Calculated properties

Within HSE06 hybrid DFT, an aluminum–oxygen divacancy in rhombohedral lanthanum aluminate (R3̄c) (remark: a level of v_Al–v_O may be missing; shallow levels aren't counted) is found to have a lowest stable charge of -3 e.